Calculated properties

Q: What does DFT (r2SCAN) give for α′-Ag3In (No. 221) (remark: not checked against measurements)?
A: The ρ₀λ figure of merit in the constant-mean-free-path approximation is 9.12 ×10⁻¹⁶ Ω m².

Q: What does DFT (PBEsol) give for Y2CdGe2 (P4/mbm) (r2SCAN structure)?
A: The ρλ along the a axis at constant λ is 35.2 ×10⁻¹⁶ Ω m², the ρ₀λ product along c (constant mean free path approximation) is 21.3 ×10⁻¹⁶ Ω m² and the resistivity times electron mean free path (same λ for all states, from the directional mean of the conductivity) is 28.9 ×10⁻¹⁶ Ω m².

Q: What does DFT (r2SCAN) give for the yttrium aluminum germanide YAlGe (No. 63) (geometry optimized at the r²SCAN level, axis convention a < c < b)?
A: The ρλ along the a axis at constant λ is 14.6 ×10⁻¹⁶ Ω m², the product of bulk resistivity and electron mean free path for current along b, with constant mean free path is 30.7 ×10⁻¹⁶ Ω m², the ρ₀λ product along c (constant mean free path approximation) is 23.2 ×10⁻¹⁶ Ω m² and the resistivity times electron mean free path (same λ for all states, from the directional mean of the conductivity) is 20.8 ×10⁻¹⁶ Ω m².

Q: What does LAK give for intermetallic SrHg2In2 (No. 139) (r²SCAN geometry)?
A: The ρλ along the a axis at constant λ is 13.5 ×10⁻¹⁶ Ω m², the ρ₀λ product along c (constant mean free path approximation) is 19.4 ×10⁻¹⁶ Ω m² and the resistivity times electron mean free path (same λ for all states, from the directional mean of the conductivity) is 15.1 ×10⁻¹⁶ Ω m².

Task: estimate the r²SCAN+SOC result for B2 MgAu (Pm-3m) (r2SCAN structure).
Answer: ρ₀λ figure of merit in the constant-mean-free-path approximation 8.98 ×10⁻¹⁶ Ω m²

Task: estimate the r²SCAN+SOC result for SrNiIn4 (Cmcm) (r2SCAN structure, axes a < c < b).
Answer: ρλ along the a axis at constant λ 12.1 ×10⁻¹⁶ Ω m², product of bulk resistivity and electron mean free path for current along b, with constant mean free path 23.7 ×10⁻¹⁶ Ω m², ρ₀λ product along c (constant mean free path approximation) 18.3 ×10⁻¹⁶ Ω m² and resistivity times electron mean free path (same λ for all states, from the directional mean of the conductivity) 16.7 ×10⁻¹⁶ Ω m²

Q: What does r²SCAN+SOC give for the hafnium vanadium silicide HfVSi (No. 129) (r²SCAN geometry)?
A: The ρλ along the a axis at constant λ is 13.7 ×10⁻¹⁶ Ω m², the ρ₀λ product along c (constant mean free path approximation) is 30.4 ×10⁻¹⁶ Ω m² and the resistivity times electron mean free path (same λ for all states, from the directional mean of the conductivity) is 16.7 ×10⁻¹⁶ Ω m².

Q: What does r²SCAN+SOC give for intermetallic Y3Rh3Ga8 (No. 71) (crystal structure from r²SCAN, cell edges a, b, c in order of increasing length)?
A: The ρλ along the a axis at constant λ is 19.3 ×10⁻¹⁶ Ω m², the product of bulk resistivity and electron mean free path for current along b, with constant mean free path is 17.1 ×10⁻¹⁶ Ω m², the ρ₀λ product along c (constant mean free path approximation) is 31.9 ×10⁻¹⁶ Ω m² and the resistivity times electron mean free path (same λ for all states, from the directional mean of the conductivity) is 21.1 ×10⁻¹⁶ Ω m².